Simulation summary

PET-MAD, anharmonic (SCPH), on a structure that the potential relaxed and DFT didn't run on cubic antiperovskite Ca3SbN, temperature: 300 finished: MLIP-based SCPH lowest static phonon frequency of the superlattice at 300 K = 55 cm^-1, static-limit frequency of the lowest-lying mode that doubles the unit cell, from SCPH at 300 K with a machine-learned force field = 74 cm^-1, static frequency of the lowest Γ-point optical phonon, if polar, at 300 K from SCPH with a machine-learned potential = 116 cm^-1, lattice anharmonicity σ from SCPH calculations at 300 K with a machine-learned force field = 0.20, vibrational free energy at 300 K from SCPH with a machine-learned potential = -9.8 meV atom⁻¹, lowest temperature of dynamical stability from SCPH with an MLIP = 0.0 K
PET-MAD, anharmonic (SCPH), on a structure that the potential relaxed and DFT didn't run on WZnN2 (P63mc), temperature: 300 finished: MLIP-based SCPH lowest static phonon frequency of the superlattice at 300 K = 30 cm^-1, static-limit frequency of the lowest-lying mode that doubles the unit cell, from SCPH at 300 K with a machine-learned force field = 30 cm^-1, lattice anharmonicity σ from SCPH calculations at 300 K with a machine-learned force field = 0.17, vibrational free energy at 300 K from SCPH with a machine-learned potential = 47.0 meV atom⁻¹, lowest temperature of dynamical stability from SCPH with an MLIP = 0.0 K
PET-OMat, anharmonic (SCPH), on a structure that the potential relaxed and DFT didn't run on LaZn2Ga2 (I4/mmm), temperature: 300 finished: MLIP-based SCPH lowest static phonon frequency of the superlattice at 300 K = 39 cm^-1, static-limit frequency of the lowest-lying mode that doubles the unit cell, from SCPH at 300 K with a machine-learned force field = 50 cm^-1, anharmonicity measure σ including zero-point motion at 300 K from SCPH with a machine-learned potential = 0.26, vibrational free energy at 300 K from SCPH with a machine-learned potential = -42.7 meV atom⁻¹, lowest temperature of dynamical stability from SCPH with an MLIP = 0.0 K, anharmonicity score at 300 K for classical nuclei from SCPH with an ML potential = 0.25
PET-OMAD, anharmonic (SCPH) (on a structure that the potential relaxed and DFT didn't) run on Cs2AgF3 (Immm), temperature: 300 finished: MLIP-based SCPH lowest static phonon frequency of the superlattice at 300 K = 8 cm^-1, static-limit frequency of the lowest-lying mode that doubles the unit cell, from SCPH at 300 K with a machine-learned force field = 8 cm^-1, lattice anharmonicity σ from SCPH calculations at 300 K with a machine-learned force field = 0.46, vibrational free energy at 300 K from SCPH with a machine-learned potential = -58.6 meV atom⁻¹, lowest temperature of dynamical stability from SCPH with an MLIP = 0.0 K
PET-OMAD, anharmonic (SCPH) (on a structure that the potential relaxed and DFT didn't) run on lead chloroiodide (Pnma), temperature: 300 finished: MLIP-based SCPH lowest static phonon frequency of the superlattice at 300 K = 17 cm^-1, static-limit frequency of the lowest-lying mode that doubles the unit cell, from SCPH at 300 K with a machine-learned force field = 17 cm^-1, lattice anharmonicity σ from SCPH calculations at 300 K with a machine-learned force field = 0.44, vibrational free energy at 300 K from SCPH with a machine-learned potential = -80.5 meV atom⁻¹, lowest temperature of dynamical stability from SCPH with an MLIP = 0.0 K
PET-OMat, anharmonic (SCPH), on a structure that the potential relaxed and DFT didn't run on MgLaGeH (P4/nmm), temperature: 300 finished: MLIP-based SCPH lowest static phonon frequency of the superlattice at 300 K = 52 cm^-1, static-limit frequency of the lowest-lying mode that doubles the unit cell, from SCPH at 300 K with a machine-learned force field = 58 cm^-1, lattice anharmonicity σ from SCPH calculations at 300 K with a machine-learned force field = 0.28, vibrational free energy at 300 K from SCPH with a machine-learned potential = 16.7 meV atom⁻¹, lowest temperature of dynamical stability from SCPH with an MLIP = 0.0 K
PET-OMat, anharmonic (SCPH), on a structure that the potential relaxed and DFT didn't run on La2MgZrO6 (P21/c), temperature: 300 finished: MLIP-based SCPH lowest static phonon frequency of the superlattice at 300 K = 53 cm^-1, static-limit frequency of the lowest-lying mode that doubles the unit cell, from SCPH at 300 K with a machine-learned force field = 62 cm^-1, static frequency of the lowest Γ-point optical phonon, if polar, at 300 K from SCPH with a machine-learned potential = 82 cm^-1, anharmonicity measure σ including zero-point motion at 300 K from SCPH with a machine-learned potential = 0.23, vibrational free energy at 300 K from SCPH with a machine-learned potential = 22.8 meV atom⁻¹, lowest temperature of dynamical stability from SCPH with an MLIP = 0.0 K
PET-OMAD, anharmonic (SCPH), on a structure that the potential relaxed and DFT didn't run on Zr4CN3 (P4/mmm), temperature: 300 finished: MLIP-based SCPH lowest static phonon frequency of the superlattice at 300 K = 69 cm^-1, static-limit frequency of the lowest-lying mode that doubles the unit cell, from SCPH at 300 K with a machine-learned force field = 69 cm^-1, lattice anharmonicity σ from SCPH calculations at 300 K with a machine-learned force field = 0.16, vibrational free energy at 300 K from SCPH with a machine-learned potential = 39.9 meV atom⁻¹, lowest temperature of dynamical stability from SCPH with an MLIP = 0.0 K
PET-OMat, anharmonic (SCPH), on a structure that the potential relaxed and DFT didn't run on Ba2AsH (R-3m), temperature: 300 finished: MLIP-based SCPH lowest static phonon frequency of the superlattice at 300 K = 16 cm^-1, static-limit frequency of the lowest-lying mode that doubles the unit cell, from SCPH at 300 K with a machine-learned force field = 22 cm^-1, lattice anharmonicity σ from SCPH calculations at 300 K with a machine-learned force field = 0.38, vibrational free energy at 300 K from SCPH with a machine-learned potential = -42.8 meV atom⁻¹, lowest temperature of dynamical stability from SCPH with an MLIP = 0.0 K
PET-OMAD, anharmonic (SCPH), on a structure that the potential relaxed and DFT didn't run on PdSrBa (P213), temperature: 300 finished: MLIP-based SCPH lowest static phonon frequency of the superlattice at 300 K = -17 cm^-1, static-limit frequency of the lowest-lying mode that doubles the unit cell, from SCPH at 300 K with a machine-learned force field = 15 cm^-1, lattice anharmonicity σ from SCPH calculations at 300 K with a machine-learned force field = 0.33
PET-OMAD, anharmonic (SCPH), on a structure that the potential relaxed and DFT didn't run on BiSnAuBa (Cmcm), temperature: 300 finished: MLIP-based SCPH lowest static phonon frequency of the superlattice at 300 K = 8 cm^-1, static-limit frequency of the lowest-lying mode that doubles the unit cell, from SCPH at 300 K with a machine-learned force field = 15 cm^-1, lattice anharmonicity σ from SCPH calculations at 300 K with a machine-learned force field = 0.50, vibrational free energy at 300 K from SCPH with a machine-learned potential = -84.3 meV atom⁻¹, lowest temperature of dynamical stability from SCPH with an MLIP = 0.0 K
PET-OMAD, anharmonic (SCPH) (on a structure that the potential relaxed and DFT didn't) run on Li2TlInO4 (I-4m2), temperature: 300 finished: MLIP-based SCPH lowest static phonon frequency of the superlattice at 300 K = 43 cm^-1, static-limit frequency of the lowest-lying mode that doubles the unit cell, from SCPH at 300 K with a machine-learned force field = 58 cm^-1, static frequency of the lowest Γ-point optical phonon, if polar, at 300 K from SCPH with a machine-learned potential = 106 cm^-1, lattice anharmonicity σ from SCPH calculations at 300 K with a machine-learned force field = 0.32, vibrational free energy at 300 K from SCPH with a machine-learned potential = 14.1 meV atom⁻¹, lowest temperature of dynamical stability from SCPH with an MLIP = 0.0 K
PET-MAD, anharmonic (SCPH), on a structure that the potential relaxed and DFT didn't run on ZnCaPCl (P63mc), temperature: 300 finished: MLIP-based SCPH lowest static phonon frequency of the superlattice at 300 K = 29 cm^-1, static-limit frequency of the lowest-lying mode that doubles the unit cell, from SCPH at 300 K with a machine-learned force field = 29 cm^-1, lattice anharmonicity σ from SCPH calculations at 300 K with a machine-learned force field = 0.24, vibrational free energy at 300 K from SCPH with a machine-learned potential = -13.3 meV atom⁻¹, lowest temperature of dynamical stability from SCPH with an MLIP = 0.0 K
PET-OMAD, anharmonic (SCPH), on a structure that the potential relaxed and DFT didn't run on CrB-type YSi (Cmcm), temperature: 300 finished: MLIP-based SCPH lowest static phonon frequency of the superlattice at 300 K = 49 cm^-1, static-limit frequency of the lowest-lying mode that doubles the unit cell, from SCPH at 300 K with a machine-learned force field = 77 cm^-1, lattice anharmonicity σ from SCPH calculations at 300 K with a machine-learned force field = 0.17, vibrational free energy at 300 K from SCPH with a machine-learned potential = -2.3 meV atom⁻¹, lowest temperature of dynamical stability from SCPH with an MLIP = 0.0 K
PET-OMAD, anharmonic (SCPH), on a structure that the potential relaxed and DFT didn't run on VSnCsO4 (P3m1), temperature: 300 finished: MLIP-based SCPH lowest static phonon frequency of the superlattice at 300 K = -6 cm^-1, static-limit frequency of the lowest-lying mode that doubles the unit cell, from SCPH at 300 K with a machine-learned force field = -6 cm^-1, static frequency of the lowest Γ-point optical phonon, if polar, at 300 K from SCPH with a machine-learned potential = 41 cm^-1, anharmonicity measure σ including zero-point motion at 300 K from SCPH with a machine-learned potential = 0.69, vibrational free energy at 300 K from SCPH with a machine-learned potential = -0.1 meV atom⁻¹, anharmonicity score at 300 K for classical nuclei from SCPH with an ML potential = 0.84
PET-OMAD, anharmonic (SCPH) (on a structure that the potential relaxed and DFT didn't) run on BiK3F6 (R-3), temperature: 300 finished: MLIP-based SCPH lowest static phonon frequency of the superlattice at 300 K = -14 cm^-1, static-limit frequency of the lowest-lying mode that doubles the unit cell, from SCPH at 300 K with a machine-learned force field = 5 cm^-1, static frequency of the lowest Γ-point optical phonon, if polar, at 300 K from SCPH with a machine-learned potential = -14 cm^-1, lattice anharmonicity σ from SCPH calculations at 300 K with a machine-learned force field = 0.42
PET-MAD, anharmonic (SCPH), on a structure that the potential relaxed and DFT didn't run on chalcopyrite zinc tin diarsenide, temperature: 300 finished: MLIP-based SCPH lowest static phonon frequency of the superlattice at 300 K = 37 cm^-1, static-limit frequency of the lowest-lying mode that doubles the unit cell, from SCPH at 300 K with a machine-learned force field = 50 cm^-1, static frequency of the lowest Γ-point optical phonon, if polar, at 300 K from SCPH with a machine-learned potential = 70 cm^-1, lattice anharmonicity σ from SCPH calculations at 300 K with a machine-learned force field = 0.19, vibrational free energy at 300 K from SCPH with a machine-learned potential = -29.4 meV atom⁻¹, lowest temperature of dynamical stability from SCPH with an MLIP = 0.0 K
PET-OMAD, anharmonic (SCPH) (on a structure that the potential relaxed and DFT didn't) run on potassium calcium bromide (R-3c), temperature: 300 finished: MLIP-based SCPH lowest static phonon frequency of the superlattice at 300 K = -3 cm^-1, static-limit frequency of the lowest-lying mode that doubles the unit cell, from SCPH at 300 K with a machine-learned force field = 4 cm^-1, lattice anharmonicity σ from SCPH calculations at 300 K with a machine-learned force field = 0.45, vibrational free energy at 300 K from SCPH with a machine-learned potential = -80.2 meV atom⁻¹
PET-OMat, anharmonic (SCPH) (on a structure that the potential relaxed and DFT didn't) run on Na2RbCsO4 (P-3m1), temperature: 300 finished: MLIP-based SCPH lowest static phonon frequency of the superlattice at 300 K = 29 cm^-1, static-limit frequency of the lowest-lying mode that doubles the unit cell, from SCPH at 300 K with a machine-learned force field = 29 cm^-1, static frequency of the lowest Γ-point optical phonon, if polar, at 300 K from SCPH with a machine-learned potential = 46 cm^-1, lattice anharmonicity σ from SCPH calculations at 300 K with a machine-learned force field = 0.38, vibrational free energy at 300 K from SCPH with a machine-learned potential = -14.5 meV atom⁻¹, lowest temperature of dynamical stability from SCPH with an MLIP = 0.0 K
PET-OMAD, anharmonic (SCPH) (on a structure that the potential relaxed and DFT didn't) run on CdNaSb (P63mc), temperature: 300 finished: MLIP-based SCPH lowest static phonon frequency of the superlattice at 300 K = 21 cm^-1, static-limit frequency of the lowest-lying mode that doubles the unit cell, from SCPH at 300 K with a machine-learned force field = 31 cm^-1, lattice anharmonicity σ from SCPH calculations at 300 K with a machine-learned force field = 0.28, vibrational free energy at 300 K from SCPH with a machine-learned potential = -54.6 meV atom⁻¹, lowest temperature of dynamical stability from SCPH with an MLIP = 0.0 K
PET-OMat, anharmonic (SCPH), on a structure that the potential relaxed and DFT didn't run on ScYTe3 (Fddd), temperature: 300 finished: MLIP-based SCPH lowest static phonon frequency of the superlattice at 300 K = 22 cm^-1, static-limit frequency of the lowest-lying mode that doubles the unit cell, from SCPH at 300 K with a machine-learned force field = 22 cm^-1, lattice anharmonicity σ from SCPH calculations at 300 K with a machine-learned force field = 0.25, vibrational free energy at 300 K from SCPH with a machine-learned potential = -54.3 meV atom⁻¹, lowest temperature of dynamical stability from SCPH with an MLIP = 0.0 K
PET-OMAD, anharmonic (SCPH) (on a structure that the potential relaxed and DFT didn't) run on lead dibromide (I41/amd), temperature: 300 finished: MLIP-based SCPH lowest static phonon frequency of the superlattice at 300 K = 7 cm^-1, static-limit frequency of the lowest-lying mode that doubles the unit cell, from SCPH at 300 K with a machine-learned force field = 9 cm^-1, lattice anharmonicity σ from SCPH calculations at 300 K with a machine-learned force field = 0.44, vibrational free energy at 300 K from SCPH with a machine-learned potential = -101.4 meV atom⁻¹
PET-OMAD, anharmonic (SCPH) (on a structure that the potential relaxed and DFT didn't) run on caesium iodide (Cmcm), temperature: 300 finished: MLIP-based SCPH lowest static phonon frequency of the superlattice at 300 K = 7 cm^-1, static-limit frequency of the lowest-lying mode that doubles the unit cell, from SCPH at 300 K with a machine-learned force field = 8 cm^-1, lattice anharmonicity σ from SCPH calculations at 300 K with a machine-learned force field = 0.47, vibrational free energy at 300 K from SCPH with a machine-learned potential = -119.8 meV atom⁻¹, lowest temperature of dynamical stability from SCPH with an MLIP = 0.0 K
PET-OMAD, anharmonic (SCPH) (on a structure that the potential relaxed and DFT didn't) run on MgCaAg2Cl6 (R-3), temperature: 300 finished: MLIP-based SCPH lowest static phonon frequency of the superlattice at 300 K = 21 cm^-1, static-limit frequency of the lowest-lying mode that doubles the unit cell, from SCPH at 300 K with a machine-learned force field = 23 cm^-1, lattice anharmonicity σ from SCPH calculations at 300 K with a machine-learned force field = 0.41, vibrational free energy at 300 K from SCPH with a machine-learned potential = -42.2 meV atom⁻¹, lowest temperature of dynamical stability from SCPH with an MLIP = 0.0 K